{"compound": "amorphous InGaZnO4 with a low mass density of 5.24 g cm⁻³", "system": "O atom (bonded to 3 In; 3.97 Å from the defect) at interstitial H (charge -1; as a hydroxyl; nearest metals Zn at 2.4 Å, In at 2.6 Å, In at 3.0 Å, Ga at 3.2 Å and Ga at 3.2 Å)", "method": "LAK on r²SCAN geometries", "remark": "such values missed their lab check; a learned potential made the glass; metals trap two of the electrons, and in HSE06 such forms are almost never as stable as charge +1; includes a lasting rearrangement of the glass", "¹⁷O quadrupolar coupling constant C_Q [MHz]": 5.05}